clean Cu(111), surface Cu atom (bonded to 9 Cu, and to Si of the adsorbate; level with the adsorbate-free surface's top heavy atom; Cu-Cu 2.48 to 2.55 Å, Cu-adsorbate Si 2.73 Å) beside the adsorbed product of the step SiH2Cl2 → SiH2Cl* + Cl*, areal coverage of 1.14 per square nanometer by PBEsol ΔSCF on r2SCAN+rVV10 geometries (remark: its lab check passed, but had no case like this; the product may have lower forms) → Cu 2p3/2 XPS peak position on a Fermi-referenced binding-energy scale calibrated with one measured line 932.62 eV, Cu 2p3/2 chemical shift referenced to the substrate's own Cu 2p3/2 line -0.19 eV